r2SCAN+rVV10 run on orthorhombic PbTe₂ (space group Pnnm) finished: density = 6.68 g/cm³, energy above competing phases = 108 meV/atom, cohesive energy = 2.92 eV/atom
r2SCAN+rVV10 run on cubic NiFeZr₄Ru₃Te₄ (space group P4̄3m) finished: density = 8.82 g/cm³, cohesive energy = 5.45 eV/atom
r2SCAN meta-GGA run on rhombohedral zinc orthoperiodate (Zn₅I₂O₁₂) (space group R3) finished: density = 6.20 g/cm³, cohesive energy = 3.30 eV/atom
r2SCAN meta-GGA run on TiAlB4 (space group P6/mmm) finished: density = 3.84 g/cm³, energy above competing phases = 71 meV/atom, cohesive energy = 6.03 eV/atom, states at Fermi level = 0.28 per eV per atom
r2SCAN meta-GGA run on orthorhombic VRh₄Zn₄Ga (space group Amm2) finished: density = 9.78 g/cm³, energy above competing phases = 81 meV/atom, cohesive energy = 3.97 eV/atom, states at Fermi level = 0.49 per eV per atom
r2SCAN meta-GGA run on tetragonal CaLaAlO₄ (space group I4mm) finished: density = 5.30 g/cm³, energy above competing phases = 29 meV/atom, cohesive energy = 6.47 eV/atom
r2SCAN meta-GGA run on rhombohedral Cs₂Ba₅Nb₆O₂₁ (space group R3̄m) finished: density = 5.79 g/cm³, energy above competing phases = 35 meV/atom, cohesive energy = 6.26 eV/atom
r2SCAN meta-GGA run on hexagonal Zr₄CdAl₃C₅Bi₂ (space group P6̄m2) finished: density = 6.93 g/cm³, cohesive energy = 5.72 eV/atom, states at Fermi level = 0.186 per eV per atom
r2SCAN meta-GGA run on tetragonal CoIn₂Sn (space group P4₂/mnm) finished: density = 7.96 g/cm³, energy above competing phases = 107 meV/atom, cohesive energy = 3.10 eV/atom, states at Fermi level = 0.53 per eV per atom
r2SCAN meta-GGA run on monoclinic Ti₉Ni₇Ge₈ (space group Pm) finished: density = 7.00 g/cm³, energy above competing phases = 88 meV/atom, cohesive energy = 5.06 eV/atom, states at Fermi level = 0.46 per eV per atom
r2SCAN meta-GGA run on rhombohedral Ti₃Sn₂O₈ (space group R32) finished: density = 4.04 g/cm³, energy above competing phases = 66 meV/atom, cohesive energy = 6.00 eV/atom
r2SCAN meta-GGA run on trigonal Cu₂ReCl₆ (space group P3̄) finished: density = 4.23 g/cm³, energy above competing phases = 39 meV/atom, cohesive energy = 3.32 eV/atom
DFT (PBEsol) run on tetragonal LaInSb (space group P4/nmm) finished: density = 6.65 g/cm³, energy above competing phases = 46 meV/atom, states at Fermi level = 0.29 per eV per atom
r2SCAN meta-GGA run on monoclinic Mo₆NiZn₃N₂ (space group P2₁) finished: density = 9.35 g/cm³, energy above competing phases = 21 meV/atom, cohesive energy = 4.60 eV/atom, states at Fermi level = 0.49 per eV per atom
r2SCAN meta-GGA run on SnSi23O48 (space group C2) finished: density = 2.76 g/cm³, cohesive energy = 6.38 eV/atom
r2SCAN meta-GGA run on cubic TaMnRu₂ (space group Fm3̄m) finished: density = 12.32 g/cm³, energy above competing phases = -44 meV/atom, cohesive energy = 6.32 eV/atom, states at Fermi level = 0.81 per eV per atom
r2SCAN+rVV10 run on trigonal Ga₄SbAs₃ (space group P3m1) finished: density = 5.42 g/cm³, energy above competing phases = 43 meV/atom, cohesive energy = 3.35 eV/atom
r2SCAN meta-GGA run on ZnThSe3 (space group Cmcm) finished: density = 7.47 g/cm³, energy above competing phases = 102 meV/atom, cohesive energy = 4.46 eV/atom
r2SCAN+D4 run on tetragonal yttrium oxytelluride (Y₂O₂Te) (space group I4/mmm) finished: density = 5.90 g/cm³, energy above competing phases = -118 meV/atom
r2SCAN meta-GGA run on orthorhombic ThCoGe₂ (space group Cmcm) finished: density = 9.82 g/cm³, energy above competing phases = -10 meV/atom, cohesive energy = 5.25 eV/atom, states at Fermi level = 0.53 per eV per atom
r2SCAN meta-GGA run on hexagonal SrNi₂In₃ (space group P6/mmm) finished: density = 7.38 g/cm³, energy above competing phases = 96 meV/atom, cohesive energy = 3.33 eV/atom, states at Fermi level = 0.57 per eV per atom
r2SCAN meta-GGA run on monoclinic Ga₂AlP₃ (space group Cc) finished: density = 3.52 g/cm³, energy above competing phases = 3 meV/atom, cohesive energy = 3.83 eV/atom
r2SCAN meta-GGA run on cubic Hg₄Ge₂₃ (space group Pm3̄n) finished: density = 6.76 g/cm³, energy above competing phases = 43 meV/atom, cohesive energy = 3.33 eV/atom
r2SCAN meta-GGA run on BaPd2Hg2 (space group I4/mmm) finished: density = 10.13 g/cm³, energy above competing phases = 66 meV/atom, cohesive energy = 2.72 eV/atom, states at Fermi level = 0.32 per eV per atom